[DFT (r2SCAN)] Zr₅Tl (space group Amm2): mass per unit volume = 7.875 g/cm3, average nearest-neighbour interatomic distance = 3.135 Å, lattice constant a = 5.242 Å, b lattice parameter = 3.231 Å, length of lattice vector c = 16.45 Å, d_min(Tl–any atom) = 3.113 Å
[PBEsol+DMFT] ZrCr₆Ge₆ (space group P6/mmm), uniaxial [0001] strain of -2.25%: largest screened d-shell local moment in the paramagnetic phase = 0.439 μB, max. d-shell μ_inst = 1.985 μB, m*/m_band = 1.413
[hybrid DFT (HSE06)] Fe₂CoAl₂Ga₂ (space group Fmmm), under biaxial strain of -3% in the (001) plane: electronic density of states near the Fermi level (within about 0.2 eV) = 0.171 states/eV per atom
[PET-OMat-S (machine-learned potential)] CeNiPb (space group P63/mmc): elastic stiffness coefficient c44 = 41.44 GPa, νH = 0.373
[DFT (r2SCAN)] Mn₂Fe₃Co₂ (space group Cm), strained +3.6% in shear between [010] and [001]: total magnetic moment per atom = 2.67 μB/atom
[PET-OMat-S (machine-learned potential)] Mo5Al3 (space group I4/mcm), at 4 GPa: cell volume per atom = 15.1 Å^3/atom
[PET-OMat-S (machine-learned potential)] Ti₂NbCo₆Ni₃ (space group R3m), under biaxial strain of -1% in the (112̄0) plane: cell volume per atom = 11.7 Å^3/atom
[PET-OMat-S (machine-learned potential)] Bi₅As₄Te (space group Immm): cell volume per atom = 28.7 Å^3/atom